Calculated properties

SCAN+rVV10 gives MnAu3 in Pm-3m (remark: not the ground state) a N(E) within ~0.2 eV of EF of 0.393 states/eV per atom, a ⟨vF⟩ of 8.366 10⁵ m/s, a spin polarization near the Fermi level of -27.13 % and a largest on-site spin moment of 4.330 μ_B.